| crystal | space group | system | experiment | functional | remark | result |
|---|---|---|---|---|---|---|
| cubic titanium(III) nitride (TiN) | Fm3̄m | (335) slab, stepped surface vicinal to Ti-ended (111), unreconstructed, PBEsol ground-state edge termination at mid-range μ, 3-fold coordinated N as least-coordinated atom, 1.3 more N atoms per period than bulk and terraces | TiN (Fm-3m): work function = 4.5 eV | PBEsol | not checked against measurements | vacuum work function 4.3 eV |
| diamond cubic elemental silicon | - | oxygen at an interstitial site paired with indium on a lattice site, overall spin moment 0 μB when the defect charge is +1, 1 μB when it is 0 | - | HSE06 | such values missed their lab check | E_rel (q = +1, from the q = 0 geometry) 0.24 eV; electron–phonon coupling strength (Huang–Rhys factor) in charge state +1, from the geometry of charge state 0 16; ħΩ (charge +1, +1/0 configuration coordinate) 15 meV; E_rel (q = 0, from the q = +1 geometry) 0.33 eV; electron–phonon coupling strength (Huang–Rhys factor) in charge state 0, from the geometry of charge state +1 18; ħΩ (charge 0, +1/0 configuration coordinate) 18 meV |
| 4H-carborundum | - | carbon interstitial paired with chlorine on the carbon site, h configuration on the C sublattice, M(q = +1) = 0 μ_B, M(q = 0) = 1 μ_B, with the q = +1 state metastable | - | DD-r²SCAN | it has rearranged away from the named sites; such barriers missed their lab check, and real ones can be far lower | Marcus-theory energy barrier to electron capture, initial charge +1 0.16 eV; hole capture barrier from Marcus theory (initial charge state 0) 1.64 eV |
| orthorhombic disilicon dinitride oxide (Si₂N₂O) | Cmc2₁ | phosphorus on the silicon site paired with boron on the silicon site, charge -1, spin 1/2, about C1 symmetry, nucleus: Si with 1 O at 1.63 Å and 3 N at 1.71 to 1.73 Å, 4.65 Å from the atom with the most spin | - | r²SCAN on HSE06 geometries | this charge is never the stable one | Voronoi spin population of the atom 0.009 electrons |